Task: estimate the DFT-r2SCAN result for CaCu4In (space group F-43m) (+2% biaxial strain in the (110) plane).
Answer: density of states N(E) averaged over approximately EF ± 0.2 eV 0.441 states/eV per atom, strain energy 5.917 meV/atom and average in-plane stress (σxx + σyy)/2 (tensile > 0) 3.121 GPa

Task: estimate the vdW-DF-cx result for tetragonal Y2P (space group P4/nmm).
Answer: density of states N(E) averaged over approximately EF ± 0.2 eV 0.717 states/eV per atom

Q: What does PBEsol+D3(BJ) give for Ca2Ag2AlSn3 (space group Cm) (at 0.5 GPa)?
A: The density of states N(E) averaged over approximately EF ± 0.2 eV is 0.414 states/eV per atom.

Q: What does r2SCAN+rVV10 give for RuNiCu3Al5 (space group P4mm)?
A: The density of states N(E) averaged over approximately EF ± 0.2 eV is 0.205 states/eV per atom.

Task: estimate the WC result for trigonal NbV5 (space group P-3m1) (-1% uniaxial strain along [0001]).
Answer: density of states N(E) averaged over approximately EF ± 0.2 eV 1.627 states/eV per atom

Task: estimate the DFT-PBEsol result for tetragonal Pb4Bi2O (space group I4/mmm).
Answer: density of states N(E) averaged over approximately EF ± 0.2 eV 0.244 states/eV per atom

Task: estimate the r2SCAN+D3(BJ) result for tetragonal Sr3Ga (space group P4/mmm).
Answer: density of states N(E) averaged over approximately EF ± 0.2 eV 0.858 states/eV per atom

Task: estimate the vdW-DF-cx+U result for rhombohedral Y2C (space group R-3m).
Answer: density of states N(E) averaged over approximately EF ± 0.2 eV 0.916 states/eV per atom and mean Fermi speed 2.218 10⁵ m/s

Task: estimate the vdW-DF2 result for YRuPO (space group P4/nmm) (+1% biaxial strain in the (001) plane).
Answer: density of states N(E) averaged over approximately EF ± 0.2 eV 0.301 states/eV per atom

Q: What does DFT-HSE06 give for rhombohedral Rh4NiSi2 (space group R-3m)?
A: The density of states N(E) averaged over approximately EF ± 0.2 eV is 0.511 states/eV per atom, the arithmetic mean of the Voigt and Reuss shear moduli is 98.41 GPa, the Hill-averaged Young's modulus is 260.4 GPa, the C11 is 373.1 GPa, the C12 is 196.3 GPa and the C13 is 176.2 GPa.

Q: What does DFT (LDA) give for RuSe4 (space group C2/m) (+3% biaxial strain in the (001) plane, other dimensions held)?
A: The density of states N(E) averaged over approximately EF ± 0.2 eV is 0.323 states/eV per atom.

Task: estimate the DFT-HSE06 result for orthorhombic TiMo5 (space group Cmmm).
Answer: density of states N(E) averaged over approximately EF ± 0.2 eV 0.375 states/eV per atom, arithmetic mean of the Voigt and Reuss shear moduli 120.2 GPa, Hill-averaged Young's modulus 312.2 GPa, ν (Hill average) 0.299, polycrystalline longitudinal sound velocity 6.642 km/s and aggregate shear-wave velocity VS 3.558 km/s